Within OFR2, CrMoB₂ (Amm2) (remark: doubtful: it includes the strain energy of another functional's geometry) is found to have an enthalpy of mixing ΔH_mix from the Cmcm end members CrB and MoB of 32.58 meV atom⁻¹.